| Crystal | Space group | System | Functional | Remark | Result |
|---|---|---|---|---|---|
| Nb₄N₃ | I4/mmm, tetragonal | Ge on the Nb site (Ge_{Nb}), the lowest of the inequivalent sites | DFT-r2SCAN | not checked against measurements | solution energy (against bulk Ge and bulk Nb) 3.02 eV |
| cobalt disilicide | Fm3̄m, cubic | Cd on the Si site (Cd_{Si}) | PBEsol on r2SCAN geometries | not checked against measurements | solution energy (against bulk Cd and bulk Si) 2.67 eV |
| Ta | Im-3m | B trapped at a vacancy, B next to 9 Ta, including the vacancy's formation, B taken from B2H6 with release of H2 | PBEsol on rescaled r2SCAN geometries | not checked against measurements | solution energy (without zero-point energy) 1.97 eV; solution energy (with zero-point energy from r2SCAN) 1.58 eV |
| amorphous Nb2O5 | - | one N2 molecule, at one cell's lowest site, centred 2.73 Å from the nearest atom of the undisturbed glass, closest contact N to O 2.66 Å | r2SCAN on r2SCAN+rVV10 geometries | not checked against measurements; a learned potential made the glass | solution energy (from the free gas, negative if bound) 0.40 eV |
| nickel monosilicide | Pnma, orthorhombic | interstitial Rh (Rhᵢ) | RPBE on r2SCAN geometries | not checked against measurements; it pushes an atom of Ni off its site | solution energy (against bulk Rh) 0.03 eV |
| niobium disilicide | P6₂22, hexagonal | interstitial Be (Beᵢ) | PBEsol on r2SCAN geometries | not checked against measurements | solution energy (against bulk Be) 1.35 eV |
| tantalum mononitride | P6̄2m, hexagonal | In on the Ta site (In_{Ta}), the lowest of the inequivalent sites, rich limits set by the pure elements or spontaneous vacancies, ignoring other compounds | optB86b-vdW on r2SCAN geometries | not checked against measurements; may not be converged with the cell's size | solution energy (Ta-rich, In from bulk In) 4.00 eV; solution energy (N-rich, In from bulk In) 1.32 eV |
| Zr_i in a-SiCN:H ([H] = 39 at.%) | - | charge 0, mean over cells' lowest sites | HSE06 on r2SCAN geometries | not checked against measurements; the glass is a bond-switching model | solution energy (against a free Zr atom) -5.43 eV |
| ZrN | Fm-3m | Rh on N's site, rich limits set by the pure elements or spontaneous vacancies, ignoring other compounds | PBEsol on r2SCAN geometries | not checked against measurements | solution energy (Zr-rich, Rh from bulk Rh) 2.61 eV; solution energy (N-rich, Rh from bulk Rh) 5.59 eV |
| interstitial Ta in amorphous Ru₈₀P₂₀ | - | relaxed from the largest voids, mean over sites | DFT-r2SCAN | not checked against measurements; a learned potential made the glass | solution energy (against bulk Ta) -0.30 eV |
| TiSi2 | Cmcm | Ir on Si's site, the lowest of the inequivalent sites, rich limits set by the pure elements or spontaneous vacancies, ignoring other compounds | optB86b-vdW on r2SCAN geometries | not checked against measurements | solution energy (Ti-rich, Ir from bulk Ir) -1.29 eV; solution energy (Si-rich, Ir from bulk Ir) -0.44 eV |
| TiAlN₂ | I4₁/amd, tetragonal | P trapped at a vacancy of Ti, P next to 3 N, one Al atom moved from its own site to a site of Ti, including the vacancy's formation, P taken from P2 gas, removed Ti referred to the pure element | DFT-r2SCAN | not checked against measurements | solution energy (without zero-point energy) 5.41 eV; solution energy (with zero-point energy) 5.46 eV |